DFT results

PBEsol ΔSCF on r2SCAN+rVV10 geometries run on TaN(100) (cubic, clean, distorted), F atom (bonded to Ta of the surface) of reacted CF3 (split into CF2 (on Ta) and F (on Ta)), adsorption density 0.65 nm⁻² (remark: its lab check passed, but had no case like this; the thin slab distorts; the surface is metastable, as it has a lower form; the slab is probably too thin, so it may be 0.4 eV off; other products may be lower) finished: F 1s core-level binding energy (CLBE, Fermi-level reference, aligned to one measured peak) = 684.23 eV
PBEsol ΔSCF on r2SCAN+rVV10 geometries run on GaN(10-10), with one F on each top Ga and one H on each top N, surface F atom (bonded to Hf of the adsorbate; accepting an H bond from N; 0.8 Å above the adsorbate-free surface's top heavy atom) beside reacted HfCl4 (turned into Cl4FHf (with F from the slab, on F and Ga)), adsorption density 1.01 nm⁻² (remark: its lab check passed, but had no case like this; other products may be lower) finished: F 1s core-level binding energy (CLBE, from the surface's pre-adsorption vacuum level, aligned to one measured peak) = 690.37 eV
HSE06 ΔSCF on r2SCAN+rVV10 geometries run on Ge(100)-(2×1), with one H on each dimer atom, F atom (bonded to Ge of the surface; accepting an H bond from F) of reacted F2 (split into HF (with H from the slab, with no bond to the surface) and F (on Ge)), coverage 0.78 per nm² (remark: other products may be lower) finished: F 1s core-level binding energy (CLBE, from the surface's pre-adsorption vacuum level, aligned to one measured peak) = 689.30 eV
HSE06 ΔSCF on r2SCAN+rVV10 geometries run on pristine (010) facet of β-phase Ga2O3, F atom (bonded to 2 Ga of the surface) of reacted SiF4 (split into F3Si (on Ga and O) and F (on Ga)), adsorption density 0.73 nm⁻² (remark: its lab check passed, but had no case like this; the surface is metastable, as it has a lower form; other products may be lower) finished: F 1s core-level binding energy (CLBE, from the surface's pre-adsorption vacuum level, aligned to one measured peak) = 691.38 eV
HSE06 ΔSCF run on SiO2/GaN stack with interfaces on the polar GaN faces, added F atom (bonded to 1 Ga at 1.78 Å; 0.9 Å into the amorphous SiO2 from the interface at the Ga face (0001) of GaN) at a Ga dangling bond (backed by three N) with added F (charge 0; at the interface at the Ga face (0001) of GaN) in a stack (remark: atoms' shifts narrowly missed their lab check; one small model of the interface) finished: F 1s line position on the binding-energy scale (GaN VBM at zero, calibrated to one measured line) = 681.64 eV
r2SCAN ΔSCF on r2SCAN+rVV10 geometries run on β-Si3N4(0001) with 6.0 F and 6.0 NH per nm², surface F atom (bonded to Si, and to Hf of the adsorbate; level with the adsorbate-free surface's top heavy atom) beside intact adsorbed HfBr4, adsorption density 0.67 nm⁻² (remark: its lab check passed, but had no case like this) finished: F 1s core-level binding energy (CLBE, from the surface's pre-adsorption vacuum level, aligned to one measured peak) = 692.33 eV
PBEsol ΔSCF on r2SCAN+rVV10 geometries run on AlN (0001) face with adsorbed fluorine (F/top-layer Al atomic ratio = 0.75), F atom (bonded to 2 Al of the surface) of reacted CF2 (split into C (on Al and N) and 2 × F (on Al)), adsorption density 1.00 nm⁻² (remark: its lab check passed, but had no case like this; the slab has an unscreened polarization field; the slab's own field lowers the top's lines by roughly 0.55 eV against the substrate's; other products may be lower) finished: F 1s core-level binding energy (CLBE, from the surface's pre-adsorption vacuum level, aligned to one measured peak) = 693.76 eV
HSE06 ΔSCF on r2SCAN+rVV10 geometries run on amorphous HfO2 with 6.7 F per nm², surface F atom (bonded to Hf; 1.7 Å below the adsorbate-free surface's top heavy atom) beside intact adsorbed CO2, coverage 0.84 per nm² (remark: its lab check passed, but had no case like this; one small patch, and a learned potential made the glass; the surface is metastable, as it has a lower form; a bond of the surface opens) finished: F 1s core-level binding energy (CLBE, from the surface's pre-adsorption vacuum level, aligned to one measured peak) = 690.46 eV
RPBE ΔSCF on r2SCAN+rVV10 geometries run on bare Al(111), F atom (bonded to 2 Al of the surface) of reacted NF3 (split into N (on Al) and 3 × F (on Al)), coverage 0.91 per nm² (remark: its lab check passed, but had no case like this; other products may be lower) finished: F 1s core-level binding energy (CLBE, Fermi-level reference, aligned to one measured peak) = 685.88 eV
PBEsol ΔSCF on r2SCAN+rVV10 geometries run on half-monolayer (2×1) phase of O in triply coordinated sites on Mo(110), F atom (bonded to 2 Mo of the surface) of reacted ClF3 (split into Cl (on Mo) and 3 × F (on Mo)), adsorption density 0.89 nm⁻² (remark: its lab check passed, but had no case like this; other products may be lower) finished: F 1s core-level binding energy (CLBE, Fermi-level reference, aligned to one measured peak) = 684.24 eV
r2SCAN ΔSCF on r2SCAN+rVV10 geometries run on dimerized (100) face of Si0.5Ge0.5, each dimer carrying OH on its silicon atom and H on its germanium atom, with the OH groups zigzagging from side to side along the row, F atom (in C4F6; bonded to C; F-C 1.31 Å; one of 3 alike) of reacted hexafluorobutadiene (inserted into a surface Ge-Si bond), adsorption density 0.82 nm⁻² (remark: its lab check passed, but had no case like this; one random arrangement of the alloy; other products may be lower; less sure, as electrons probably drifted into a level that the hole pulls down) finished: F 1s core-level binding energy (CLBE, from the surface's pre-adsorption vacuum level, aligned to one measured peak) = 693.02 eV
PBEsol ΔSCF on r2SCAN geometries run on monoclinic HfO2(001) between Ti3AlC(001) electrodes, added F atom (bonded to 2 Hf at 2.08 Å with an angle of 142°; 2.7 Å into the monoclinic HfO2(001) from the electrode's outer plane) at F on O's site (2.7 Å into the monoclinic HfO2(001) from the electrode's outer plane) in a stack (remark: atoms' shifts narrowly missed their lab check; one small model of the interface; atoms move off their sites; the stack's own moments are left out; the oxide's binding energies are probably too high) finished: F 1s XPS peak position in binding energy (EF = 0, calibrated to one measured peak) = 685.99 eV
RPBE ΔSCF on r2SCAN+rVV10 geometries run on (111) surface of TiN with a full oxygen overlayer where the next nitrogen layer would lie and hydrogen on every third oxygen atom, F atom (bonded to C; one of 2 alike) of intact adsorbed CF2, adsorption density 1.08 nm⁻² (remark: its lab check passed, but had no case like this; an idealized termination; at best metastable, as a reacted form is lower) finished: F 1s core-level binding energy (CLBE, Fermi-level reference, aligned to one measured peak) = 686.74 eV
r2SCAN ΔSCF on r2SCAN+rVV10 geometries run on pristine CoSi2(111) terminated by a complete Si–Co–Si triple layer, F atom (bonded to Mo; 3.0 Å above the adsorbate-free surface's top heavy atom) of intact adsorbed MoF6, adsorption density 0.91 nm⁻² (remark: its lab check passed, but had no case like this; partly dissociated, with a bond stretched by over 18%; at best metastable, as a reacted form is lower) finished: F 1s core-level binding energy (CLBE, Fermi-level reference, aligned to one measured peak) = 683.51 eV
r2SCAN ΔSCF on r2SCAN+rVV10 geometries run on clean Co(0001) surface, F atom (bonded to C; one of 3 alike) of intact adsorbed CF3COOH, adsorption density 1.19 nm⁻² (remark: its lab check passed, but had no case like this) finished: F 1s core-level binding energy (CLBE, Fermi-level reference, aligned to one measured peak) = 687.51 eV
r2SCAN ΔSCF on r2SCAN+rVV10 geometries run on clean Ta(110) surface, F atom (in F4W; bonded to W) of reacted WF6 (split into F4W (on Ta) and 2 × F (on Ta)), adsorption density 0.81 nm⁻² (remark: its lab check passed, but had no case like this; other products may be lower) finished: F 1s core-level binding energy (CLBE, Fermi-level reference, aligned to one measured peak) = 684.37 eV
r2SCAN ΔSCF on r2SCAN+rVV10 geometries run on bare, unpassivated (0001) surface of the α polymorph of Al2O3, F atom (bonded to C; one of 2 alike) of intact adsorbed CF2, adsorption density 0.73 nm⁻² (remark: its lab check passed, but had no case like this; at best metastable, as a reacted form is lower; less sure, as electrons probably drifted into a level that the hole pulls down) finished: F 1s core-level binding energy (CLBE, from the surface's pre-adsorption vacuum level, aligned to one measured peak) = 693.61 eV
HSE06 ΔSCF on r2SCAN+rVV10 geometries run on bare MgO(100), F atom (bonded to 3 Mg of the surface) of reacted XeF2 (split into Xe (with no bond to the surface) and 2 × F (on Mg)), coverage 0.71 per nm² (remark: its lab check passed, but had no case like this; other products may be lower) finished: F 1s core-level binding energy (CLBE, from the surface's pre-adsorption vacuum level, aligned to one measured peak) = 689.23 eV
r2SCAN ΔSCF run on metal–insulator–metal stack of o-Hf0.5Zr0.5O2 and two W(001) contacts, enriched in oxygen by 6.0 atoms per nm², added F atom (bonded to 2 Zr at 2.05 to 2.13 Å with an angle of 133°; 2.4 Å into the orthorhombic Hf0.5Zr0.5O2 from the electrode's outer plane that the polarization points towards) at F on O's site (2.4 Å into the orthorhombic Hf0.5Zr0.5O2 from the electrode's outer plane that the polarization points towards) in a stack (remark: atoms' shifts narrowly missed their lab check; one small model of the interface; the stack has a lower, rebuilt form; the oxide's binding energies are probably too high) finished: F 1s XPS peak position in binding energy (EF = 0, calibrated to one measured peak) = 685.61 eV
HSE06 ΔSCF run on HfO2 (monoclinic, (001) orientation) on SiO2 (amorphous), added F atom (bonded to 1 Si at 1.67 Å; 1.5 Å into the amorphous SiO2 from the interface) at an O vacancy with added 2 F (charge -2; 0.2 Å into the amorphous SiO2 from the interface) in a stack (remark: atoms' shifts narrowly missed their lab check; one small model of the interface; atoms move off their sites) finished: core-level F 1s binding energy (from the valence band maximum of monoclinic HfO2, calibrated to one measured line) = 680.11 eV
HSE06 ΔSCF run on all-amorphous HfO2-on-In2O3 stack, added F atom (bonded to 1 In at 2.21 Å and 2 Hf at 2.28 to 2.35 Å; 2.3 Å into the amorphous HfO2 from the interface) at an O vacancy with added F (charge +1; 2.3 Å into the amorphous HfO2 from the interface) in a stack (remark: atoms' shifts narrowly missed their lab check; one small model of the interface) finished: XPS binding energy of F 1s from the valence-band edge of amorphous In2O3, with single-line calibration to experiment = 682.65 eV